PBEsol predicts that substitutional Cu on the Al site at the Σ7(321)[1̄11] symmetric tilt grain boundary in CsCl-type NiAl (solute coverage of 1.09 nm⁻²) (remark: not checked against measurements) has a segregation energy from the same sort of site in bulk NiAl (negative if bound) at the most stable site of -0.36 eV.